In3Al2As4Sb (space group Imm2), (010) surface, d_slab = 8.5 Å by r²SCAN+SOC (remark: doubtful: it includes the strain energy of another functional's geometry) => surface energy σ 0.62 J m-2
Sr3CaO4 (space group Pm-3m), P at the O position (P(O)) (next to 2 Ca and 4 Sr), 1 of 16 replaced by r²SCAN50 => calculated electronic gap between occupied and empty levels 4.109 eV, net spin magnetic moment per cell 1 μB, maximum local spin moment 0.633 μB
AsS2 (space group P21), Ru at the S position (Ru(S)) (site 8 of 8), 1 of 16 replaced by PBEsol+SOC (remark: doubtful: the moment doesn't fit the electron count, so bands are partly filled on this k-mesh) => net spin magnetic moment per cell 1.836 μB, maximum local spin moment 0.643 μB, max. abs. orbital moment on a single atom 0.043 μB
Sr3PdP4 (space group Immm), (100) surface, d_slab = 11.5 Å by SevenNet-0 (machine-learned potential) => surface energy σ 0.75 J m-2
Tb2NiAs2 (space group P63/mmc), P at the As position (P(As)) (3-fold site), 1 of 12 replaced by DFT (PBEsol) => N(E) within ~0.4 eV of EF 2.623 states/eV per atom, spin polarisation near the Fermi level -88.68 %, net spin magnetic moment per cell 72.31 μB, maximum local spin moment 5.892 μB
Au5Ag (space group Cmmm), (100) surface, d_slab = 12.4 Å by HSE06 hybrid DFT => calculated bandgap 0.00 eV
Sc3HfPd4 (space group R-3m) by DFT (PBEsol) => formation energy -0.83 eV per atom
Ti3MoZn2 (space group Cmmm) by HSE06 hybrid DFT => N(E) within ~0.4 eV of EF 0.668 states/eV per atom
V2WMoS8 (space group P-6m2), neutral antisite Mo on the vanadium sublattice (Mo(V)), pure-element reservoirs, 36-atom supercell by rVV10 => ΔEf 0.26 eV
K2PtSb2 (space group Cmcm), (100) surface, d_slab = 6.9 Å by mBEEF (remark: doubtful: the cells may differ in a second way, such as a distortion that only some of them made, so their differences needn't come from the stated change) => calculated minimum direct band gap 0.901 eV
FePt4Pd4 (space group I4/mmm) by DFT (PBEsol) => N(E) within ~0.2 eV of EF 1.059 states/eV per atom, spin polarisation near the Fermi level -7.22 %, maximum local spin moment 3.284 μB
Mg3HgSe2Te2 (space group Amm2) by DFT-LDA (remark: doubtful: it includes the strain energy of another functional's geometry) => formation energy -0.80 eV per atom
BaAu3Ga2 (space group P6/mmm), neutral H interstitial (H(i)), pure-element reservoirs, 36-atom supercell by PET-MAD-S 1.6 (machine-learned potential) => ΔEf 0.54 eV
BaSiSe3 (space group C2/m), In substituting for Si, 1 in 8 by DFT (PBEsol) => ΔE_sub 1.36 eV
CaB2NbO6 (space group R-3), neutral interstitial B (B(i)), pure-element reservoirs, 40-atom supercell by PET-OMAD-S (machine-learned potential) => ΔEf 1.70 eV
SrSnO3 (space group P21/m) by HSE06 hybrid DFT => a-axis lattice constant 6.260 angstrom, unit-cell parameter b 4.088 angstrom, lattice parameter c 6.952 angstrom
Ba8Bi5Se (space group I-4), neutral Ba vacancy (V(Ba)) (9-fold site), 28 atoms per supercell by DFT (PBEsol) => N(E) within ~0.4 eV of EF 0.708 states/eV per atom
Sc2In3GaN6 (space group Pm), neutral Sc vacancy (V(Sc)) (site 1 of 2), 24 atoms per supercell by HSE06 hybrid DFT => calculated electronic gap between occupied and empty levels 0.000 eV, net spin magnetic moment per cell 3 μB, maximum local spin moment 0.558 μB
TaNi6Cu5 (space group P2/m), (001) surface, 18.4 Å film by HSEsol => calculated bandgap 0.00 eV
silver indium selenide (space group P3m1), (11-20) surface, d_slab = 4.3 Å by DFT (PBEsol) => E_vac − E_VBM 5.68 eV
Ca2GeSiN4 (space group I-4), B at the Si position (B(Si)), 1 of 4 replaced by HSE06 hybrid DFT => calculated largest energy gap near the Fermi level 4.036 eV, calculated electronic gap between occupied and empty levels 0.217 eV, net spin magnetic moment per cell 1 μB, maximum local spin moment 0.143 μB
Ba2PbB6O12 (space group R-3), La at the Ba position (La(Ba)), 1 of 4 replaced by r2SCAN meta-GGA => a-axis lattice constant 7.153 angstrom, lattice parameter c 19.79 angstrom, doped-site bond distance d_avg, averaged over the 6 nearest neighbours 2.463 angstrom, relative variation of the volume per atom 3.746 %
HgSb2 (space group P-3m1), neutral O interstitial (O(i)), Sb-rich limit, 27-atom supercell by r2SCAN meta-GGA => ΔEf -0.96 eV
Sn7GeS2Se4Te2 (space group I4mm) by rMS-RPBEl (remark: doubtful: it includes the strain energy of another functional's geometry) => formation energy -0.22 eV per atom
Pt3Li (space group R-3m) by DFT (PBEsol) => N(E) within ~0.4 eV of EF 0.586 states/eV per atom
In5AlN3As3 (space group Cm), neutral N vacancy (site 2 of 3), 36-atom cell by HSE06 hybrid DFT => N(E) within ~0.4 eV of EF 0.091 states/eV per atom
IrIn6 (space group P4/mmm), Ag substituting for Ir, 1 in 4 by HSE06 hybrid DFT => N(E) within ~0.4 eV of EF 0.417 states/eV per atom
Y2Rh3Cu (space group R-3m), Ag at the Cu position (Ag(Cu)), 1 of 4 replaced by optPBE-vdW (remark: doubtful: it includes the strain energy of another functional's geometry) => ΔE_sub 0.56 eV
LaZnSn (space group P63/mmc), Zr at the La position (Zr(La)) (site 1 of 2), 1 of 12 replaced by r2SCAN meta-GGA => ΔE_sub 2.14 eV
V2Pt3S3Se7 (space group Cm) by SevenNet-0 (machine-learned potential) (remark: doubtful: it includes the strain energy of another functional's geometry) => formation energy -0.51 eV per atom
Mg5ZnO6 (space group P4/mmm), Au at the Zn position (Au(Zn)), 1 of 4 replaced by PBEsol+U (remark: doubtful) => net spin magnetic moment per cell 0.375 μB, maximum local spin moment 0.172 μB
Si6C5Ge (space group Pm), P at the C position (P(C)) (site 5 of 5), dopant: P, 20% by HSE06 hybrid DFT => N(E) within ~0.4 eV of EF 0.110 states/eV per atom